## gaseous IrClBr3⁺, singlet, cation of: tribromochloroiridium
ωB97X-D3(BJ) results
zero-point energy: 0.106 eV
lowest harmonic wavenumber: 50 cm-1
highest harmonic wavenumber: 461 cm-1

## SrZn2 [Imma], r2SCAN structure, axes a < c < b
LAK results
ballistic conductance per area (across the (111) plane): 0.382 ×10¹⁵ S/m²

## bare buckled-dimer Si(100)-p(2×2) + Cl (5.1 nm⁻²), recoil ejection of SiCl from the surface, kick along the outward normal to the group SiCl as a whole, which has 3 Si-Si bonds to the surface and whose Si lies 1.94 Å below the highest atom, 1.18 nm² cell at 0 K
RPBE on r²SCAN geometries results
remark: the same calculation in r2SCAN missed its lab check on differences between elements' cohesive energies
frozen-atom removal energy (to take neutral SiCl far away with every atom frozen): 5.28 eV

## gaseous Rh(EtCp)(cod)⁻, doublet, anion of: (1,5-cyclooctadiene)(ethylcyclopentadienyl)rhodium
ωB97X-D3(BJ) results
remark: the ion is at best metastable
shortest Rh-C distance (center to ligand): 2.116 Å
longest Rh-C distance (center to ligand): 2.696 Å
EtCp-Rh-cod angle: 178 degrees

## oxygen vacancy in amorphous indium–zinc oxide (In:Zn atomic ratio 5:1)
DD-PBE0 results
remark: a learned potential made the glass; not checked against measurements
standard deviation over sites of the lowest single-hop barrier (charge +2, the vacancy moves): 0.28 eV

## gaseous [NbF5]2, name: niobium pentafluoride dimer
ωB97X-D3(BJ) results
zero-point energy: 0.667 eV

## diamond-cubic germanium [Fd-3m], Al–C complex (Al_Ge–C_Ge), at the measured lattice, charge -1, atom: Ge with 3 Ge at 2.44 to 2.47 Å and 1 Al at 2.50 Å, 2.5 Å from the defect
PBEsol ΔSCF on r²SCAN geometries results
remark: such values missed their lab check; one k-point can split like atoms by about 0.3 eV
core-level Ge 2p binding-energy shift (relative to the perfect crystal): -0.53 eV

## gaseous CoCp⁺, quartet, cation of: (cyclopentadienyl)cobalt
PBE0-D3(BJ)//ωB97X-D3(BJ) results
remark: the doublet is spin-contaminated, so the true gap may differ much
electronic energy of the doublet relative to the quartet: 0.54 eV

## lone Mo adatom on Mo(110) strained biaxially by +1.5%
GGA-PBEsol results
remark: the same calculation in r2SCAN+rVV10 missed its lab check on metal adatoms
adsorption energy from the free atom (negative if bound): -5.945 eV

## gaseous BCl2(NH2), name: aminodichloroborane
ωB97M-V//ωB97X-D3(BJ) results
remark: not checked against measurements; the ion is at best metastable; a dipole-bound anion wouldn't show in this basis
adiabatic electron affinity: -0.73 eV

## B in place of one Rh atom 3.7 Å below the Rh(100) surface, B relaxes off the site
r²SCAN+rVV10 on rescaled rev-vdW-DF2 geometries results
remark: the same calculation in rev-vdW-DF2 missed its lab check on pure metals
substitution energy (B taken from gaseous BH3 minus 3/2 H2, Rh returned to solid Rh): 0.23 eV

## La-doped polar orthorhombic Hf0.5Zr0.5O2 (Pca2₁) with La on 6.25% of cation sites and charge-compensating vacancies on 1.56% of O sites, (001) film at +3% biaxial strain, one quasi-random Hf15Zr15La2O63 cell, lowest unconstrained path found for polarization reversal in 32 formula units
HSE06 on r²SCAN+rVV10 geometries results
calculated band gap (at the transition state): 5.02 eV

## SiO2 on a Si(110) substrate (model #2), Si dangling bond (backed by three Si, a centre of the Pb family) near the interface, 1.2 Å into the Si from interface 1
HSE results
remark: one site in one model; this method failed its lab check
vertical level above valence band of Si (charge 0 to -1): 1.31 eV
relaxation energy after the vertical transition (charge 0 to -1): 0.32 eV
vertical level above valence band of Si (charge -1 to 0): 0.60 eV
relaxation energy after the vertical transition (charge -1 to 0): 0.39 eV
mass-weighted displacement ΔQ between the charge states (0/-1): 2.6 amu^½ Å

## (101) surface of α-cristobalite SiO2 with a single-silanol density of 4.9 nm⁻², Si atom (in Cl4H2NSi2; bonded to 3 Cl and Si) of the adsorbed product of the step O-Si(SiCl3)Cl2* + NH3 → O-Si(SiCl3)Cl(NH2)* + HCl (earlier: Si2Cl6 binds at O-H and loses Cl as HCl; SiCl3 = trichlorosilyl), coverage 0.61 per nm²
r²SCAN on r²SCAN+rVV10 geometries results
remark: the product may have lower forms
Bader charge of Si (ground state): 1.97 e
Bader charge of Si (with the core hole, counting its charge): 1.35 e
adsorbate's gain of Bader electrons with the core hole (which overstates the charge transfer): 0.08

## wurtzite-structure AlN containing 4.17 at.% beryllium and 4.17 at.% silicon relative to total cations, stress-free, one quasi-random Al44Be2Si2N48 cell
r²SCAN results
remark: the same calculation in r2SCAN+rVV10 missed its lab check
optical permittivity perpendicular to c: 4.19
optical permittivity along c: 4.39

## Ta [Im-3m], Ag on Ta's site at the coherent twin boundary on (112), after sliding sideways from the ideal structure
RPBE on r²SCAN geometries results
remark: not checked against measurements
segregation energy (on the site nearest the fault plane, negative if bound): -0.015 eV

## aqueous equilibrium [Ag(NH3)2]⁺ + NH3 ⇌ [Ag(NH3)3]⁺
ωB97M-V/SMD//B3LYP-D4 with no outer waters results
remark: this method missed its lab check; the method's mean absolute error on like measurements is 8.1 log units
log10 of the binding constant at 25 °C: -1.2
standard Gibbs energy of reaction at 25 °C: 7.1 kJ/mol

## SrSnO3 (perovskite), (001) film at 0% biaxial strain, space group Pnma, pseudocubic axes a ≤ b
LDA results
remark: not checked against measurements
lattice constant a: 4.006 Å
lattice constant b: 4.006 Å
lattice constant c: 4.007 Å
volume per formula unit: 64.31 Å³
mean bond angle at the anions that join octahedra: 155.6 degrees
largest deviation of a cell angle from 90°: 0.3 degrees

## P + W system (two neutral atoms in free space), lowest electronic state found, head-on collision, by centre-of-mass energy
scalar-relativistic LDA results
remark: not checked against measurements
distance of closest approach (at 1000 eV): 0.570 Å
distance of closest approach (at 3000 eV): 0.4017 Å

## bare monoclinic HfO2(-111), Mo atom (in F5Mo; bonded to 5 F, and to 2 O of the surface) of the adsorbed product of the step MoF6 → MoF5* + F*, coverage 0.76 per nm²
r²SCAN ΔSCF on r²SCAN+rVV10 geometries results
remark: its lab check passed, but had no case like this; its calibration, in a metal, may not carry over; the product may have lower forms; less sure, as electrons probably drifted into a level that the hole pulls down; functionals disagree widely; less sure for a transition metal in a compound
core-level Mo 3d5/2 binding energy (from the vacuum level of the adsorbate-free surface, calibrated to one measured line): 239.21 eV

## β-silicon nitride, B–H complex (B_Si–H_i), net spin 1 μB at charge -1 and 0 μB at charge -2, in a metastable form at charge -1
HISS results
remark: it has rearranged away from the named sites; one charge is never the lowest (negative U); the pair isn't bound at some charges; such barriers missed their lab check, and real ones can be far lower
classical capture barrier from the configuration-coordinate curves (electron capture at charge -1): 1.94 eV
Marcus capture barrier (electron capture at charge -1): 2.10 eV
Marcus capture barrier (hole capture at charge -2): 0.71 eV

## interstitial H near the interface of SiO2 on the polar faces of 4H-SiC, 2.4 Å into the 4H-SiC from interface 2, the C face, (000-1), of 4H-SiC against SiO2, bonded to 1 C + 1 Si at charge +1, bonded to 1 C at charge -1
HSE results
remark: one site in one model
net spin moment (charge state -1): 0.00 μB
length of the H atom's shortest bond, to C (charge state -1): 1.082 Å
intrinsic atomic orbital (IAO) charge of the H atom (charge state -1): 0.18 e

## amorphous InGaZnO_x (In/Ga/Zn molar ratio 3/1/2), O atom (bonded to 2 Ga and 1 Zn; to 1 In, 2 Ga and 1 Zn without the defect; 2.70 Å from the defect) at an O vacancy (charge +2; the missing O was bonded to 1 In, 1 Ga and 2 Zn; nearest metals Ga at 1.9 Å, In at 2.4 Å, Zn at 2.4 Å, Zn at 2.9 Å and Zn at 3.0 Å)
HSE06 on r²SCAN geometries results
remark: such values missed their lab check; a learned potential made the glass; includes a lasting rearrangement of the glass
quadrupole coupling C_Q of ¹⁷O: 5.38 MHz

## the gas-phase ligand exchange MoF6 + BH3 → MoHF5 + BH2F
ωB97X-D3(BJ) results
Mo-H distance (new bond in the first product): 1.65 Å
Mo-H Mayer bond order (new bond in the first product): 0.92
Hirshfeld charge on the Mo in the first product: 1.06 e
B-F distance (new bond in the second product): 1.32 Å
B-F Mayer bond order (new bond in the second product): 1.21
Hirshfeld charge on the B in the second product: 0.26 e

## H-transfer step from adsorbed CH3CH2CHC to the Ir(111) surface, CH3CH2CHC* → CH3CHCHC* + H*
harmonic transition-state theory on r²SCAN+rVV10//rev-vdW-DF2 results
remark: the same calculation in rev-vdW-DF2 missed its lab check on barriers
log10 of the forward rate constant in s⁻¹ (200 °C): 6.4
log10 of the forward rate constant in s⁻¹ (300 °C): 7.6
log10 of the forward rate constant in s⁻¹ (400 °C): 8.4
log10 of the backward rate constant in s⁻¹ (300 °C, per site at unit coverages): 6.4

## adsorbate-free Ru(0001), Cl atom (in Cl2Si; bonded to Si, and to Ru of the surface) of reacted SiHCl3 (split into Cl2Si (on Ru), H (on Ru) and Cl (on Ru)), coverage 0.99 per nm²
RPBE ΔSCF on r²SCAN+rVV10 geometries results
remark: its lab check passed, but had no case like this; other products may be lower
core-level Cl 2p3/2 binding energy (from the Fermi level, calibrated to one measured line): 198.80 eV

## amorphous InGaZnO_x (In/Ga/Zn molar ratio 2/2/1), O atom (bonded to 2 Ga and 1 Zn; 3.13 Å from the defect) at interstitial H (charge +1; as a hydroxyl; nearest metals Ga at 2.4 Å, In at 2.5 Å, Zn at 2.8 Å, Ga at 2.9 Å and In at 3.4 Å)
HSE06 on r²SCAN geometries results
remark: such values missed their lab check; a learned potential made the glass
quadrupole coupling C_Q of ¹⁷O: 5.62 MHz

## one Nb atom on freestanding graphene with a single C vacancy surrounded by 3 substitutional N atoms in place of its rim atoms
RPBE on r²SCAN+rVV10 geometries results
remark: the same calculation in r2SCAN+rVV10 missed its lab check; the saddle is unconfirmed
energy relative to the free atom (at the transition state for passing through): -2.96 eV
energy relative to an adatom on the pristine sheet (at the transition state for passing through): -2.23 eV

## hexagonal gallium nitride, Fe–vacancy complex (Fe_Ga–V_N), charge 0, spin 2, about Cs symmetry, nucleus: Ga with 4 N at 1.92 to 1.96 Å, 3.16 Å from the atom with the most spin, mean of 4 alike
PBEsol on HSE06 geometries results
quadrupole coupling eQVzz/h of ⁶⁹Ga: -6.23 MHz
net spin on the atom (in its Voronoi cell): 0.012 electrons

## hydroxylated wz-ZnO(0001) (5.6 μ-OH nm⁻²), C atom (in CH3O3S; bonded to 3 H and S) of the adsorbed product of the step OH* + MeSO3H → O3SMe* + H2O, coverage 0.92 per nm²
r²SCAN on r²SCAN+rVV10 geometries results
remark: the slab has an unscreened polarization field; the product may have lower forms
Bader charge of C (ground state): -0.18 e
Bader charge of C (with the core hole, counting its charge): -1.18 e
adsorbate's gain of Bader electrons with the core hole (which overstates the charge transfer): 0.15

## amorphous InGaZnO4 with a low mass density of 5.53 g cm⁻³, O atom (bonded to 2 Ga and 1 Zn; 3.96 Å from the defect) at interstitial H (charge -1; as H on metal; nearest metals Zn at 1.6 Å, In at 2.0 Å, Zn at 3.2 Å, Zn at 3.3 Å and In at 3.7 Å)
r²SCAN results
remark: such values missed their lab check; a learned potential made the glass; usually not the lowest form at this charge
quadrupole coupling C_Q of ¹⁷O: 4.15 MHz
field-gradient asymmetry η: 0.79

## amorphous In-Zn oxide (In:Zn = 2:1), In atom (bonded to 5 O at 2.04 to 2.23 Å), defect-free, quenched sample 1
r²SCAN with semicore states results
remark: such values missed their lab check, which had only other elements; a learned potential made the glass; the sign means little, as η is near 1
quadrupole coupling C_Q of ¹¹⁵In: -273 MHz